Computed values

## hafnium atom replacing molybdenum in a free-standing 2H-MoSe2 monolayer
dielectric-dependent range-separated hybrid r2SCAN results
remark: such values missed their lab check
transition level above valence band (-1/-2): 1.82 eV
transition level below conduction band (-1/-2): 0.61 eV
transition level relative to the vacuum level (-1/-2): -4.16 eV

## a shorted capacitor of wurtzite Al0.67Sc0.33N (0001) on Ti-ended TiN(111) and under Al(111), 8 cation planes thick, ordered alloy with zigzag chains of the rarer cation, rock-salt TiN and fcc Al strained to fit the film, abrupt single-domain model, at the top electrode
PBEsol on r2SCAN+rVV10 geometries results
remark: the same calculation in r2SCAN+rVV10 missed its lab check; the bottom electrode is strained by up to 5.6%; an electrode reconstructed; includes any change in the interface's bonding
change in the electron barrier on polarization switching (pointing away from the electrode minus toward it): 0.06 eV